bare, unpassivated amorphous Al2O3, surface Al atom (bonded to 5 O; 2.4 Å below the adsorbate-free surface's top heavy atom) beside intact adsorbed ZrCl4, coverage 0.90 per nm² by r2SCAN+rVV10 (remark: one small patch, and a learned potential made the glass; at best metastable, as a reacted form is lower) → shortest Al–O bond length 1.80 Å, longest Al-O bond distance 2.01 Å